formula  case  theory  remark  result
Ru(CH2C(CH)CH2) adsorbed on Ru(0001) precovered with 11.8 O per nm²  lateral cell area: 1.02 nm²  RPBE//rev-vdW-DF2  the same calculation in rev-vdW-DF2 missed its lab check on clean surfaces  formation energy E_f with respect to solid ruthenium and gaseous CH4 and H2 7.72 eV
Rh(CH3C(O)CHC(CH2)O)(acac)2 adsorbed on Rh(111) precovered with 15.9 Si per nm²  1.57 nm² cell, acac: acetylacetonate  optB88-vdW//rev-vdW-DF2  the same calculation in rev-vdW-DF2 missed its lab check on clean surfaces  E_f (vs. Rh(s), CH4(g), H2O(g), H2(g)) 13.88 eV
ZrCpCl adsorbed on Si-terminated ZrSi2(021) (axes c < a < b)  -  r2SCAN+rVV10//rev-vdW-DF2  the same calculation in rev-vdW-DF2 missed its lab check  E_f (vs. Zr(s), CH4(g), HCl(g), H2(g)) 1.64 eV
molecule of N2 occupying an interstice of the amorphous Ga2O3 network  at the edge of a void, where it stays intact as N2 at net charge 0, neither N attached to a metal, electron chemical potential at the CBM, N2 gas reservoir  DFT (r2SCAN)  a learned potential made the glass; not checked against measurements; without dispersion; one site in one model  formation energy in charge state 0 0.46 eV